formula	symmetry	theory	volume expansion upon Mg insertion [%]	average Mg intercalation voltage [V]	average binding energy Eb of Mg inserted into the lattice voids [eV]	ΔE vs. competing phases (Mg-filled host) [meV/atom]
CrTi3Se6S2	R-3m	r2SCAN+rVV10	6.4	1.31	2.62	55